| Formula | Case | Method | Remark | Core-level Zn 2p3/2 binding-energy shift (relative to the substrate's own line) [eV] | Initial-state part of the Zn 2p3/2 shift (relative to the substrate's own line) [eV] |
|---|---|---|---|---|---|
| hydroxylated (0001) surface of wurtzite ZnO with 5.6 bridging OH groups per nm² | surface Zn atom (bonded to 3 O, and to N of the adsorbate; 1.2 Å below the adsorbate-free surface's top heavy atom) beside the adsorbed product of the step O-SnMe(NMe2)2* + H2O → O-SnMe(NMe2)(OH)* + HNMe2 (earlier: SnMe(NMe2)3 binds at O-H and loses NMe2 as HNMe2), coverage = 0.92/nm2 | r2SCAN ΔSCF on r2SCAN+rVV10 geometries | its lab check passed, but had no case like this; the slab has an unscreened polarization field; the slab's own field lowers the top's lines by roughly 0.2 eV against the substrate's; the product may have lower forms | 0.25 | 0.28 |